Calculations on GaVC₂ [P3m1] (+2% biaxial strain parallel to (0001), zero out-of-plane strain) with PBE yield a mean nearest-neighbour distance of 1.956 Å, a minimum first-shell distance around V of 1.802 Å and a first-shell V bond distance (max.) of 2.042 Å.
With PBEsol, we obtain for SrCoOSe [Cmcm] (at the lattice parameters of BaCoOSe) a mean nearest-neighbour distance of 2.271 Å and an average nearest-neighbor distance at the 10-coordinate Sr site of 3.098 Å.
With r2SCAN, we obtain for H3Cu2O3Br [R-3m] (on the lattice of H3Cu2O3Cl) a mean nearest-neighbour distance of 1.332 Å and an average nearest-neighbor distance at the 3-coordinate Br site of 2.097 Å.
With PBE+D3(BJ), we obtain for HfTiCl8 [P2] (+3% uniaxial strain along [001], other dimensions held) a mean nearest-neighbour distance of 2.322 Å, a minimum first-shell distance around Cl of 2.183 Å and a first-shell Cl bond distance (max.) of 2.646 Å.
Calculations on layered LiNiO2 [R-3m] (+3.6% biaxial strain in the (0001) plane, other dimensions held) with PBEsol yield a mean nearest-neighbour distance of 2.025 Å, a minimum first-shell distance around Ni of 1.977 Å and a first-shell Ni bond distance (max.) of 1.977 Å.
With PBE, we obtain for Co₂GeSi [P2₁] (uniaxial [001] strain of -1.5%, laterally clamped) a mean nearest-neighbour distance of 2.327 Å, a minimum first-shell distance around Co of 2.281 Å and a first-shell Co bond distance (max.) of 2.862 Å.
Calculations on Fe₂OF₃ [Cmcm] (+1% biaxial strain parallel to (001), zero out-of-plane strain) with PBE (remark: not the ground state) yield a mean nearest-neighbour distance of 2.014 Å, a minimum first-shell distance around Fe of 1.910 Å and a first-shell Fe bond distance (max.) of 2.183 Å.
With PBEsol, we obtain for La₂Ni₂In [P4/mbm] (applied [100]–[001] shear of +3.38%) a mean nearest-neighbour distance of 2.770 Å, a minimum first-shell distance around Ni of 2.575 Å and a first-shell Ni bond distance (max.) of 3.017 Å.
Calculations on W4S3Se4Te [Cm] (+1.6% uniaxial strain along [010], other dimensions held) with r²SCAN+D3(BJ) yield a mean nearest-neighbour distance of 2.473 Å, a minimum first-shell distance around Te of 2.696 Å and a first-shell Te bond distance (max.) of 2.704 Å.
Calculations on AlBNAs [R3m] (-2.25% biaxial strain parallel to (10-10), zero out-of-plane strain) with PBEsol yield a mean nearest-neighbour distance of 1.767 Å, a minimum first-shell distance around B of 1.566 Å and a first-shell B bond distance (max.) of 1.566 Å.
With PBE, we obtain for RuAu₄ [R-3m] (+1.5% biaxial strain parallel to (0001), zero out-of-plane strain) a mean nearest-neighbour distance of 2.864 Å, a minimum first-shell distance around Au of 2.830 Å and a first-shell Au bond distance (max.) of 3.015 Å.
With PBE, we obtain for GaAlWO₆ [P-42₁m] (+1% biaxial strain parallel to (001), zero out-of-plane strain) a mean nearest-neighbour distance of 1.924 Å, a minimum first-shell distance around Ga of 1.994 Å and a first-shell Ga bond distance (max.) of 2.043 Å.
With PBEsol, we obtain for WMoIr₂Co₄ [Amm2] (applied [001]–[100] shear of +3.6%) a mean nearest-neighbour distance of 2.511 Å, a minimum first-shell distance around Ir of 2.529 Å and a first-shell Ir bond distance (max.) of 2.712 Å.
With PBE+D3(BJ), we obtain for Mo₃ReS₅Se₃ [Cm] (+2.4% biaxial strain parallel to (100), zero out-of-plane strain) a mean nearest-neighbour distance of 2.435 Å, a minimum first-shell distance around Mo of 2.405 Å and a first-shell Mo bond distance (max.) of 2.577 Å.
Calculations on MgCrPBr [Pmm2] (applied [010]–[001] shear of +3%) with PBEsol yield a mean nearest-neighbour distance of 2.433 Å, a minimum first-shell distance around Mg of 2.454 Å and a first-shell Mg bond distance (max.) of 2.689 Å.
Calculations on PtGa [P2₁3] (at the lattice parameters of PtAl) with r2SCAN yield a mean nearest-neighbour distance of 2.585 Å and an average nearest-neighbor distance at the 7-coordinate Ga site of 2.611 Å.
Calculations on W₃Ru₂Al₃ [Pmm2] (at the lattice parameters of Ti₃Ru₂Al₃) with PBE yield a mean nearest-neighbour distance of 2.665 Å and an average nearest-neighbor distance at the 14-coordinate W site of 2.878 Å.
Calculations on HfWZr₂Si₄ [Pm] (at the lattice parameters of HfWTi₂Si₄) with PBEsol yield a mean nearest-neighbour distance of 2.476 Å and an average nearest-neighbor distance at the 7-coordinate Zr site of 2.628 Å.
With r2SCAN, we obtain for LuTaPtZn [P4mm] (on the lattice of ZrTaPtZn) a mean nearest-neighbour distance of 2.757 Å and an average nearest-neighbor distance at the 10-coordinate Lu site of 2.913 Å.
With PBEsol, we obtain for PtIr₂Al₆ [Pmmm] (+1% biaxial strain parallel to (001), zero out-of-plane strain) a mean nearest-neighbour distance of 2.562 Å, a minimum first-shell distance around Pt of 2.578 Å and a first-shell Pt bond distance (max.) of 2.833 Å.
With PBEsol, we obtain for Fe₂CoPt₃Ni₂ [Pmm2] (+1.5% biaxial strain parallel to (001), zero out-of-plane strain) a mean nearest-neighbour distance of 2.603 Å, a minimum first-shell distance around Pt of 2.589 Å and a first-shell Pt bond distance (max.) of 2.665 Å.
With PBEsol, we obtain for a sheet of GaTe (+2% biaxial strain in its plane) a mean nearest-neighbour distance of 2.564 Å, a z_max − z_min of the atomic positions of 4.915 Å, a minimum first-shell distance around Te of 2.687 Å and a first-shell Te bond distance (max.) of 2.687 Å.
Calculations on Ge₄SSe₃ [Pm] (+3.6% biaxial strain parallel to (001), zero out-of-plane strain) with rev-vdW-DF2 yield a mean nearest-neighbour distance of 2.545 Å, a minimum first-shell distance around Se of 2.573 Å and a first-shell Se bond distance (max.) of 2.638 Å.
Calculations on HfVS₄ [P-6m2] (at the lattice parameters of MoVS₄) with PBE+D3(BJ) yield a mean nearest-neighbour distance of 2.401 Å and an average nearest-neighbor distance at the 6-coordinate Hf site of 2.466 Å.